compound	case	method	remark	result
*IrF₆ → *IrF₅ + *F on CO*-precovered Ir(111), 5.8 CO* nm⁻²	A = 1.03 nm²	harmonic transition-state theory on rev-vdW-DF2	this method missed its lab check on clean surfaces' barriers; may be too fast, as any rise to the separated fragments isn't counted	log10 of the forward rate constant in s⁻¹ at 200 °C 11.6; log10 of the forward rate constant in s⁻¹ at 300 °C 11.9; log10 of the forward rate constant in s⁻¹ at 400 °C 12.0; log10 of the unblocked reaction probability per gas-surface encounter at 300 °C (no blocking by the layer) 0.0
the reaction Hf(CH3O)(MeCp)2N* → Hf(MeCp)2N* + CH3O* on Hf/N-terminated HfN(100)	-	harmonic transition-state theory on RPBE//rev-vdW-DF2	-	log10 of the forward rate constant in s⁻¹ at 200 °C 4.3; log10 of the forward rate constant in s⁻¹ at 300 °C 6.0; log10 of the forward rate constant in s⁻¹ at 400 °C 7.1
NbF₅* → NbF₄* + F* on I-precovered, Si-terminated NbSi₂(10-12) (5.2 I/nm²)	A = 1.53 nm²	harmonic transition-state theory on r2SCAN+rVV10//rev-vdW-DF2	the same calculation in rev-vdW-DF2 missed its lab check on clean surfaces' barriers; the saddle is mainly another motion than the bond's breaking; may be too fast, as any rise to the separated fragments isn't counted	log10 of the forward rate constant in s⁻¹ at 200 °C 7.7; log10 of the forward rate constant in s⁻¹ at 300 °C 8.5; log10 of the forward rate constant in s⁻¹ at 400 °C 9.0
the reaction Al(hfac)Cl2* → Al(hfac)Cl* + Cl* on Al/Cu-terminated θ-CuAl2(101)	hfac: hexafluoroacetylacetonate	harmonic transition-state theory on optB88-vdW//rev-vdW-DF2	the same calculation in rev-vdW-DF2 missed its lab check on barriers; the surface itself rearranges; an earlier saddle may be higher	log10 of the forward rate constant in s⁻¹ at 200 °C 9.2; log10 of the forward rate constant in s⁻¹ at 300 °C 9.8; log10 of the forward rate constant in s⁻¹ at 400 °C 10.2